First-principles data

Y2ScInN4 (Cmmm), +2.4% biaxial strain in the (001) plane, other dimensions held by PBEsol (remark: doubtful) => average high-frequency dielectric constant 10.39, direction-averaged n(0) 3.223